Ta₂RuPt intermetallic (I4/mmm), (100) facet, 4.0 Å slab by HSE06 => work function φ 4.2 eV
D019 Ti₃Sn, (101̄1) facet, 3.4 Å slab by HISS => work function φ 3.8 eV
AuAg4In (P3m1), (11-20) surface, 8.9 Å film by SOGGA => work function φ 4.2 eV
TaMo7 (R-3m), (10-10) surface, 5.1 Å film by HSE12s => work function φ 4.1 eV
MgRhNiIn intermetallic (F4̄3m), (110) facet, 8.8 Å slab by r2SCAN => work function φ 4.4 eV
RhCo intermetallic (I4₁/amd), (001) facet, 12.9 Å slab by HSE06 (remark: doubtful) => work function φ 4.5 eV
YbOBr (P4/nmm), two-dimensional structure, 1 monolayer by rVV10 => work function φ 6.9 eV
TaWS₂Se₂, two-dimensional structure by MS-PBEl (remark: doubtful) => work function φ 5.7 eV